Formula  Symmetry  System  Method  Remark  ⁶⁹Ga isotropic hyperfine coupling [MHz]  Ga-69 dipolar hyperfine constant A_dip (A∥ = A_iso + 2A_dip) [MHz]
beta-Ga2O3  C2/m  C on O's site next to S on O's site, charge +1, spin 1/2, on the O site with 3 Ga at a mean 1.91 Å and the O site with 3 Ga at a mean 1.91 Å, about C1 symmetry, nucleus: Ga with 5 O at 1.92 to 2.09 Å and 1 S at 2.35 Å, 3.32 Å from the atom with the most spin  PBEsol on HSE06 geometries  this charge is never the stable one; the isotropic part lacks core polarization  56.9  3.58